First-principles data

We ran HSE06 on N replacing O near the interface of an amorphous Al$_2$O$_3$ layer on amorphous InGa$_3$Zn$_2$O$_8$ (0.2 Å into the amorphous InGa3Zn2O8 from interface 1, at a site bonded to 1 Al + 1 Ga + 1 Zn) (remark: one site in one model; a nearby site is lower; a lower state of another sort isn't counted; includes a wider rearrangement of the stack; not converged with the cell's size; this method missed its lab check; includes rebonding) and found that its vertical trap level E$_T$ − E$_V$(a-InGa$_3$Zn$_2$O$_8$) for charge +4 → +3 is 3.04 eV, its lattice relaxation energy following the vertical +4 → +3 transition is 1.63 eV and its 1D configuration coordinate offset ΔQ, charge states +4/+3 is 8.5 amu^½ Å.